Simulation summary

Al(Me-amd)Cl2 adsorbed on Al/Cu-terminated η2-CuAl(001) (axes b < c < a), Me-amd: N,N'-dimethylacetamidinate; rev-vdW-DF2 (remark: this method missed its lab check); energy of adsorption (negative = exothermic): -2.06 eV; formation energy relative to Al(s), CH4(g), NH3(g), HCl(g) and H2(g): -1.11 eV
CO-precovered Rh(111) (9.9 CO per nm²) with adsorbed (CH3)2NNH2, slab cell with a surface area of 1.01 nm²; rev-vdW-DF2 (remark: this method missed its lab check on clean surfaces); energy of adsorption (negative = exothermic): -1.75 eV; adsorption energy difference from the bare surface (positive if weaker): -0.05 eV
CH3I at Al-terminated ZrAl3(110) (D0₂₃ phase); r2SCAN+rVV10//rev-vdW-DF2 (remark: the same calculation in rev-vdW-DF2 missed its lab check); energy of adsorption (negative = exothermic): -0.52 eV; formation energy referenced to gas-phase CH4, HI and H2: 0.22 eV
XeF2 adsorbed on GaN(0001), with NH2 on three in four of the top Ga atoms and NH3 on the rest, coverage 0.95 per nm², intact; r2SCAN+rVV10 (remark: not checked against measurements; the slab has an unscreened polarization field; at best metastable, as a reacted form is lower in r2SCAN+rVV10); adsorption energy, defined as E(adsorbate/surface) − E(surface) − E(free adsorbate): -0.34 eV
acetylacetone (enol) adsorbed on hydroxylated α-Al2O3(0001), with 5.1 terminal OH and 5.1 bridging OH per nm², coverage 0.73 per nm², intact; rev-vdW-DF2//r2SCAN+rVV10 (remark: not checked against measurements; a bond of the surface opens); adsorption energy, defined as E(adsorbate/surface) − E(surface) − E(free adsorbate): -1.30 eV
SiH2(NHtBu)2 adsorbed on hydroxylated bixbyite In2O3(111), with 3.4 bridging OH per nm², molecular adsorption, coverage 0.56 nm⁻²; HSE06-D3//r2SCAN+rVV10 (remark: not checked against measurements; at best metastable, as a reacted form is lower in r2SCAN+rVV10); adsorption energy, defined as E(adsorbate/surface) − E(surface) − E(free adsorbate): -2.05 eV
Ta(NtBu)(NEt2)3 adsorbed on 4H-SiC(0001), with one H on each top Si atom, molecular adsorption, coverage 0.64 nm⁻²; rev-vdW-DF2//r2SCAN+rVV10 (remark: not checked against measurements); adsorption energy, defined as E(adsorbate/surface) − E(surface) − E(free adsorbate): -0.75 eV
Ru(CH2CHCH2)2(cod) adsorbed on Ru(0001) precovered with 1.9 CH2CHCH2 per nm², 1.59 nm² cell, cod: 1,5-cyclooctadiene; rev-vdW-DF2 (remark: this method missed its lab check on clean surfaces); energy of adsorption (negative = exothermic): -1.28 eV
SiMe2(NMe2)2 adsorbed on bare β-Si3N4(0001), coverage 0.67 per nm², intact; r2SCAN+rVV10 (remark: not checked against measurements; the surface is metastable, as it has a lower form; at best metastable, as a reacted form is lower in r2SCAN+rVV10); adsorption energy, defined as E(adsorbate/surface) − E(surface) − E(free adsorbate): -3.59 eV
Ru(C6H6)(chd) adsorbed on Al-terminated RuAl(100) precovered with 6.2 CH3 per nm², 1.61 nm² cell, chd: 1,3-cyclohexadiene; RPBE//rev-vdW-DF2 (remark: the same calculation in rev-vdW-DF2 missed its lab check on clean surfaces); energy of adsorption (negative = exothermic): 0.60 eV; adsorption energy difference from the bare surface (positive if weaker): 0.39 eV
dicobalt hexacarbonyl tert-butylacetylene adsorbed on bare Cu2O(111), molecular adsorption, coverage 0.81 nm⁻²; rev-vdW-DF2//r2SCAN+rVV10 (remark: not checked against measurements; partly dissociated, with a bond stretched by over 18%; the surface is metastable, as it has a lower form; a bond of the surface opens); adsorption energy, defined as E(adsorbate/surface) − E(surface) − E(free adsorbate): -1.30 eV
adsorbed atomic Cl on Al/Co-terminated, (110)-oriented CoAl predosed with Co to a coverage of 17.6 × 10¹⁴ adatoms/cm², slab cell with a surface area of 0.91 nm²; rev-vdW-DF2 (remark: this method missed its lab check on clean surfaces); energy of adsorption (negative = exothermic): -4.06 eV; adsorption energy difference from the bare surface (positive if weaker): -0.25 eV